| formula | system | theory | remark | result |
|---|---|---|---|---|
| dried amorphous SiO2, with strained, exposed Si and 1.4 free OH per nm² | C atom (bonded to 2 H and 2 C) of intact adsorbed (2,4-dimethylpentadienyl)(ethylcyclopentadienyl)ruthenium, coverage 0.69 per nm² | HSE06 ΔSCF on r²SCAN+rVV10 geometries | not checked against measurements; one small patch, and a learned potential made the glass; the surface is metastable, as it has a lower form | core-level C 1s binding-energy shift (relative to C bonded to 2 H and 2 C in gaseous Ru(EtCp)(dmpd)) 1.78 eV |
| bare TiN(100) | C atom (bonded to 3 C) of intact adsorbed Pt(MeCp)Me3, coverage 0.86 per nm² | r²SCAN ΔSCF on r²SCAN+rVV10 geometries | not checked against measurements; partly dissociated, with a bond stretched by over 18% | core-level C 1s binding-energy shift (relative to C bonded to 3 C and Pt in gaseous Pt(MeCp)Me3, after adding the adsorbate-free surface's work function) -3.00 eV; initial-state part of the C 1s shift (relative to C bonded to 3 C and Pt in gaseous Pt(MeCp)Me3, after adding the adsorbate-free surface's work function) -1.17 eV; final-state (screening) part of the C 1s shift (relative to C bonded to 3 C and Pt in gaseous Pt(MeCp)Me3, after adding the adsorbate-free surface's work function) -1.83 eV |
| bare Cu(111) | C atom (bonded to N, and to 3 Cu of the surface) of intact adsorbed CN, coverage 1.14 per nm² | RPBE ΔSCF on r²SCAN+rVV10 geometries | not checked against measurements | shift in C 1s core ionisation energy (binding energy plus adsorbate-free surface work function) relative to carbon attached to 4 H in CH<sub>4</sub> gas -2.25 eV |
| 0.5 ML O(3-fold hollow)/Mo(110)-(2×1) | C atom (bonded to H and 2 C, and to Mo of the surface) of intact adsorbed (benzene)(1,3-cyclohexadiene)ruthenium, coverage 0.89 per nm² | r²SCAN ΔSCF on r²SCAN+rVV10 geometries | not checked against measurements; partly dissociated, with a bond stretched by over 18%; at best metastable, as a reacted form is lower | core-level C 1s binding-energy shift (relative to C bonded to H, 2 C and Ru in gaseous Ru(C6H6)(chd), 1.41, 1.42 and 2.24 Å from its heavy neighbours, after adding the adsorbate-free surface's work function) -1.28 eV; initial-state part of the C 1s shift (relative to C bonded to H, 2 C and Ru in gaseous Ru(C6H6)(chd), 1.41, 1.42 and 2.24 Å from its heavy neighbours, after adding the adsorbate-free surface's work function) 1.28 eV; final-state (screening) part of the C 1s shift (relative to C bonded to H, 2 C and Ru in gaseous Ru(C6H6)(chd), 1.41, 1.42 and 2.24 Å from its heavy neighbours, after adding the adsorbate-free surface's work function) -2.56 eV |
| Si(100)-(2×1), with one OH and one H on each dimer, and every OH on the same side of the row | C atom (in C9H24HfN3; bonded to 2 H, N and C; one of 3 alike) of the adsorbed product of the step O-H* + Hf(NEtMe)4 → O-Hf(NEtMe)3* + HNEtMe, coverage 0.85 per nm² | r²SCAN ΔSCF on r²SCAN+rVV10 geometries | not checked against measurements; the product may have lower forms | C 1s CLS relative to C bonded to 2 H, one N and one C in an isolated Hf(NEtMe)4 molecule -0.78 eV; initial-state part of the C 1s shift (relative to C bonded to 2 H, N and C in gaseous Hf(NEtMe)4) 0.52 eV; final-state (screening) part of the C 1s shift (relative to C bonded to 2 H, N and C in gaseous Hf(NEtMe)4) -1.30 eV |
| amorphous Si<sub>3</sub>N<sub>4</sub> surface with 4.3 NH<sub>2</sub> and 4.3 NH groups per nm² | C atom (in C4F5; bonded to F and C, and to N of the surface) of reacted hexafluorobutadiene (split into C4F5 (on N) and F (on Si)), coverage 0.86 per nm² | PBEsol ΔSCF on r²SCAN+rVV10 geometries | not checked against measurements; one small patch, and a learned potential made the glass; the surface is metastable, as it has a lower form; other products may be lower | C 1s core-level shift with respect to C bound to 2 F and another C in gaseous C<sub>4</sub>F<sub>6</sub> -3.99 eV |
| bare α-Al2O3(0001) | C atom (bonded to H, O and 2 C) of intact adsorbed AlMe2(OiPr), coverage 0.73 per nm² | HSE06 ΔSCF on r²SCAN+rVV10 geometries | not checked against measurements; at best metastable, as a reacted form is lower | C 1s BE shift from gas-phase DMAI (reference atom: C bonded to H, O and 2 C) 0.15 eV |
| clean c-TaN(100) with a distorted structure | C atom (in C3H5O2; bonded to 2 O and C) of reacted EtCOOH (split into C3H5O2 (on Ta) and H (on Ta)), coverage 0.65 per nm² | RPBE ΔSCF on r²SCAN+rVV10 geometries | not checked against measurements; the thin slab distorts; the surface is metastable, as it has a lower form; the slab is probably too thin, so it may be 0.4 eV off; other products may be lower | C 1s XPS chemical shift from C bound to 2 O and one C in gas-phase CH3CH2COOH, with the work function of the surface before adsorption added -4.11 eV |
| hydroxylated monoclinic HfO<sub>2</sub>(-111) surface (2.3 terminal OH/nm², 2.3 bridging OH/nm²) | C atom (in C3H5O2; bonded to 2 O and C) of reacted EtCOOH (split into C3H5O2 (on Hf) and H (on O)), coverage 0.76 per nm² | r²SCAN ΔSCF on r²SCAN+rVV10 geometries | not checked against measurements; other products may be lower; less sure, as electrons probably drifted into a level that the hole pulls down | core-level C 1s binding-energy shift (relative to C bonded to 2 O and C in gaseous EtCOOH) -1.20 eV; final-state (screening) part of the C 1s shift (relative to C bonded to 2 O and C in gaseous EtCOOH) -1.87 eV |
| clean, dimerized Si<sub>0.5</sub>Ge<sub>0.5</sub>(100) with p(2x2) dimer buckling | C atom (in CH3; bonded to 3 H, and to Si of the surface) of reacted AlMe3 (split into C2H6Al (on Ge and Si) and CH3 (on Si)), coverage 0.82 per nm² | HSE06 ΔSCF on r²SCAN+rVV10 geometries | not checked against measurements; one random arrangement of the alloy; other products may be lower | C 1s XPS chemical shift vs. gas-phase Al(CH3)3 (its C bonded to 3 H and Al) -0.67 eV |
| bare NiAl(110) | C atom (bonded to 2 O and C) of intact adsorbed acetic acid, coverage 1.08 per nm² | RPBE ΔSCF on r²SCAN+rVV10 geometries | not checked against measurements; at best metastable, as a reacted form is lower | ΔBE(C 1s) vs. C bonded to 2 O and C in AcOH(g) after adding Φ of the adsorbate-free surface -2.75 eV |
| CoSi<sub>2</sub>(111) (bare, Si-Co-Si termination) | C atom (bonded to 2 H and C, and to Si of the surface; one of 2 alike) of intact adsorbed C2H4, coverage 0.91 per nm² | PBEsol ΔSCF on r²SCAN+rVV10 geometries | not checked against measurements | ΔBE(C 1s) vs. C bonded to 2 H and C in C<sub>2</sub>H<sub>4</sub>(g) after adding Φ of the adsorbate-free surface -2.08 eV |